Simulation summary

Within r2SCAN, GaAs (F-43m) (under a constant hydrostatic tension of 2 GPa, in tension along [100], other stresses relaxed, stress and strain counted from the hydrostatic state) is found to have a strain enthalpy (at 1% tensile strain) of 0.6 meV/atom, a strain enthalpy (at 2.5% tensile strain) of 3.9 meV/atom, a strain enthalpy (at 5% tensile strain) of 15.6 meV/atom, a strain enthalpy (at 7.5% tensile strain) of 35.1 meV/atom, a strain enthalpy (at 10% tensile strain) of 62.2 meV/atom and a strain enthalpy (at 12.5% tensile strain) of 96.7 meV/atom.
Within r²SCAN with HSE06 band edges, Ir on Zr's site in monoclinic ZrO2 (P21/c) is found to have a zero phonon line (hole capture at charge -1) of 2.65 eV, a relaxation energy (hole capture at charge -1) of 0.78 eV, a mean phonon energy (hole capture at charge -1) of 64 meV, a lower bound on the Huang Rhys factor (hole capture at charge -1) of 12.2, a classical barrier to nonradiative capture (hole capture at charge -1) of 1.11 eV and an emission width at 300 K (hole capture at charge -1) of 0.57 eV.